Computed values

bilayer ZrSe$_{2}$ stacked AbC AcB with one layer rotated in plane by 180°, under 4 GPa of vertical compressive stress, atomic planes lettered upward, capitals mark anions by rev-vdW-DF2 with spin-orbit coupling (remark: not checked against measurements) -> V$_{top}$ − V$_{bottom}$ (mean electrostatic potential at each layer's atoms) 81.9 mV
2L α-In$_{2}$Se$_{3}$ (AbBcA/BaCcB, tetrahedral sides outward), under 0.5 GPa of vertical compressive stress, atomic planes lettered upward, capitals mark anions by rev-vdW-DF2 with spin-orbit coupling (remark: not checked against measurements; a layer's own planes slip at some shifts, so it may keep its form only by symmetry) -> V$_{top}$ − V$_{bottom}$ (mean electrostatic potential at each layer's atoms) 38.8 mV
bilayer HfSe$_{2}$ stacked AbC AcB with one layer rotated in plane by 180°, in-plane lattice strained -2% along both axes, site letters run upward, cations lowercase and anions uppercase by HSE06 on r2SCAN+rVV10 geometries (remark: not checked against measurements) -> V$_{top}$ − V$_{bottom}$ (mean electrostatic potential at each layer's atoms) 52.6 mV
Bernal-stacked bilayer BN in the parallel Ab Bc configuration, under 2 GPa of vertical compressive stress, atomic planes lettered upward, capitals mark anions by HSE06 on r2SCAN+rVV10 geometries (remark: not checked against measurements) -> V$_{top}$ − V$_{bottom}$ (mean electrostatic potential at each layer's atoms) 156.6 mV
bilayer HfS$_{2}$ stacked AbC AcB with one layer rotated in plane by 180°, atomic planes listed from the bottom, A/B/C for anions and a/b/c for cations by rev-vdW-DF2 with spin-orbit coupling (remark: not checked against measurements) -> V$_{top}$ − V$_{bottom}$ (mean electrostatic potential at each layer's atoms) 38.5 mV
a parallel bilayer of InSe in AbbA BccB stacking, sites lettered from the bottom, anions in capitals by HSE06 on r2SCAN+rVV10 geometries (remark: not checked against measurements) -> V$_{top}$ − V$_{bottom}$ (mean electrostatic potential at each layer's atoms) 0.1 mV
bilayer SnS$_{2}$ stacked AbC AcB with one layer rotated in plane by 180°, in-plane lattice strained +4% along both axes, site letters run upward, cations lowercase and anions uppercase by rev-vdW-DF2 with spin-orbit coupling (remark: not checked against measurements) -> V$_{top}$ − V$_{bottom}$ (mean electrostatic potential at each layer's atoms) 35.7 mV
an antiparallel bilayer of PtSe2 in AbC AcB stacking, under a vertical pressure of 8 GPa, sites lettered from the bottom, anions in capitals by HSE06 on r2SCAN+rVV10 geometries (remark: not checked against measurements) -> V$_{top}$ − V$_{bottom}$ (mean electrostatic potential at each layer's atoms) 155.9 mV